Computed values

When the Al_Ga–Vac_Ga center in alpha-gallium(III) nitride (net magnetization 3 μB (q = 0), 2 μB (q = -1)) is calculated with DFT-HSE06 (remark: the spin is unsure; such barriers missed their lab check, and real ones can be far lower), the classical barrier to hole trapping by the defect in charge state -1, from configuration-coordinate curves is 0.71 eV and the activation barrier for capture of a hole at charge -1, Marcus model is 0.45 eV. When Mo(111) with subsurface interstitial H (areal hydrogen concentration 1.9 nm⁻², lowest-energy configuration with the atom 2.15–4.3 Å below the surface) is calculated with BEEF-vdW on rescaled rev-vdW-DF2 geometries (remark: the same calculation in rev-vdW-DF2 missed its lab check on pure metals), the ΔE vs. H(ads) is 1.11 eV. We ran TASK on Al on Si's site with added H near the interface of nitrided SiO2 on 4H-SiC(11-20) (2.1 Å into the 4H-SiC from interface 1) (remark: one site in one model; a metastable level in HSE06; the passivant doesn't stay bonded at the defect; its depth differs with its charge; the same calculation in HSE06 missed its lab check) and found that its thermodynamic transition level ε(-1/-2) relative to the 4H-SiC valence band maximum is 1.80 eV. When an O atom (of a hydroxyl; neighbours Zn at 2.05 Å (which has 4 O), In at 2.20 Å (6 O), In at 2.50 Å (6 O); H at 0.970 Å; 0.97 Å from the defect) at interstitial H (charge +1; as a hydroxyl; nearest metals Zn at 2.4 Å, In at 2.5 Å, Zn at 2.7 Å, In at 2.7 Å and Ga at 3.0 Å) in amorphous In-Ga-Zn-O (In:Ga:Zn = 2:1:3) is calculated with r2SCAN ΔSCF (remark: a learned potential made the glass; includes a lasting rearrangement of the glass; without the cell's charged background, about 0.2 eV higher per unit of positive charge), the oxygen 1s core-level binding energy minus its mean value in the film without defects is 1.49 eV. We ran TASK on V_O + 2 F near the m-HfO2(001)/a-SiO2 interface (0.6 Å from interface 1 on the amorphous SiO2 side) (remark: one site in one model; involves a charge at which the stack's own anions bond to each other; the same calculation in HSE06 missed its lab check) and found that its Fermi level above the monoclinic HfO2 VBM at which charge states +2 and 0 have equal formation energy is 0.34 eV. We ran ωB97M-V//ωB97X-D3(BJ) on the gas-phase abstraction Hf(CH3O)4 + CH3 → Hf(CH3O)3(HCHO) + CH4 (remark: this method missed its lab check on activation energies) and found that its Δ‡H at 298 K (doublet PES, referenced to separated reactants) is 40.3 kJ mol⁻¹. We ran transition-state theory on rev-vdW-DF2//r2SCAN+rVV10 on the reaction O-Ta(NMe2)4* + H2O → O-Ta(NMe2)3(OH)* + HNMe2 (co-reactant's ligand exchange; following O-H* + Ta(NMe2)5 → O-Ta(NMe2)4* + HNMe2; the grafted Ta is bonded to one O of the surface) on hydroxylated α-Al2O3(0001), with 15.3 bridging OH per nm² (periodic cell with a 1.37 nm² cross section) (remark: r2SCAN+rVV10 missed its lab check on barriers; a higher saddle may lie on the way) and found that its log10 of the rate constant (s⁻¹) for reaction from the adsorbed state at 300 °C is 6.3 and its log10 of the rate constant (s⁻¹) for reaction from the adsorbed state at 400 °C is 7.1. When an ordered monolayer of the carboxylic acid C7H6O2 (R-COOH → RCOO* + ½ H2, R = phenyl) on clean TiC(100) surface (Γ = 4.29 molecules nm⁻², 2/cell) is calculated with optB88-vdW on rev-vdW-DF2 geometries (remark: this kind of calculation missed its lab check; such changes were mostly too negative; noisy by about 0.05 eV), the change in work function after coating (Δφ) is -0.76 eV.